Crystal	Case	Functional	Remark	Highest occupied level relative to that of the polar Pca2_1 phase, aligned at the anions [eV]	Conduction-band-minimum shift from the polar Pca21 phase's value, anion-aligned [eV]
La,Ti-codoped t-HfO2 (P42/nmc) with 12.5% La and 6.25% Ti on the cation sublattice and 3.12% of O sites vacant for charge compensation	zero pressure, one Hf26La4Ti2O62 SQS	HSE06 on r2SCAN+rVV10 geometries	not checked against measurements; the polar phase is strongly distorted; the tetragonal cell is distorted, and is tetragonal only on average	-0.02	0.21
tetragonal (P42/nmc) phase of ZrO2 doped with Ca on 3.12% of cation sites, with 1.56% of the O sites vacant for charge compensation	zero pressure, one Zr31CaO63 SQS	HSE06 on r2SCAN+rVV10 geometries	not checked against measurements	-0.08	0.41
Lu-Ta co-doped m-Hf0.5Zr0.5O2 (P21/c), 12.5 cat% Lu and 12.5 cat% Ta	zero pressure, one Hf12Zr12Lu4Ta4O64 SQS	HSE06 on r2SCAN+rVV10 geometries	not checked against measurements	0.01	-0.20
monoclinic (P21/c) HfO2 with Al on 6.25% of cation sites and F on 3.12% of anion sites	zero pressure, one Hf30Al2O62F2 SQS	HSE06 on r2SCAN+rVV10 geometries	not checked against measurements	0.12	-0.33
Te-doped t-ZrO2 (P42/nmc, 3.12% Te on cation sites)	zero pressure, one Zr31TeO64 SQS	HSE06 on r2SCAN+rVV10 geometries	not checked against measurements	0.01	0.03
tetragonal (P42/nmc) HfO2 with Mn on 9.38% of the cation sites and compensating vacancies on 4.69% of the O sites	stress-free, one quasi-random Hf29Mn3O61 cell	HSE06 on r2SCAN+rVV10 geometries	not checked against measurements; the polar phase is strongly distorted; the tetragonal cell is distorted, and is tetragonal only on average	0.08	0.27
Er-doped antipolar orthorhombic Pbca ZrO2 with 6.25% Er on the cation sites and 1.56% charge-compensating O vacancies on the O sites	zero pressure, one Zr30Er2O63 SQS	HSE06 on r2SCAN+rVV10 geometries	not checked against measurements; 4f levels left out	-0.10	-0.02
monoclinic P21/c phase of HfO2 with 75% of its cations replaced by Zr plane by plane in adjacent cation planes normal to a of the polar phase	Zr24Hf8O64 supercell, zero stress	HSE06 on r2SCAN+rVV10 geometries	not checked against measurements	0.01	-0.34
yttrium and scandium co-doped monoclinic HfO2 (P21/c) on 6.25% and 6.25% of cation sites respectively, with 3.12% of O sites vacant for charge compensation	zero pressure, one Hf28Y2Sc2O62 SQS	HSE06 on r2SCAN+rVV10 geometries	not checked against measurements	-0.04	0.20
non-polar orthorhombic HfO2 (space group Pbcn) co-doped with 6.25 cat.% La and 3.12 cat.% W	zero pressure, one Hf29La2WO64 SQS	HSE06 on r2SCAN+rVV10 geometries	not checked against measurements	-0.25	0.22
gadolinium and gallium co-doped monoclinic Hf0.5Zr0.5O2 (P21/c) on 3.12% and 3.12% of cation sites respectively, with 1.56% of O sites vacant for charge compensation	zero pressure, one Hf15Zr15GdGaO63 SQS	HSE06 on r2SCAN+rVV10 geometries	not checked against measurements; 4f levels left out	-0.02	0.14
monoclinic (P21/c) ZrO2 with Sc on 3.12% of cation sites and F on 1.56% of anion sites	zero pressure, one Zr31ScO63F SQS	HSE06 on r2SCAN+rVV10 geometries	not checked against measurements	0.00	-0.28